Crystal	Symmetry	System	Method	Remark	Result
NbWS5	P63mc	-	r2SCAN+rVV10	the magnetic order is undecided	net magnetization 0.1 μ_B/atom
barium technetium oxide (Ba$_5$Tc$_6$O$_{18}$)	No. 187	-	r2SCAN	-	K$_0$ 144 GPa
lutetium zinc oxide (Lu$_2$Zn$_2$O$_5$)	No. 12	-	r2SCAN	-	heat of formation -2.7 eV atom⁻¹
intermetallic NbCo$_2$	No. 139	double counting: fixed, bands: r2scan, kelvin: 600	r2SCAN+DMFT at 600 K with a fixed double counting	-	smaller of the magnetic-ion shares of the valence and conduction band edge states in DMFT, taken as 0 when no gap exists or a wide band sets it 0.00 %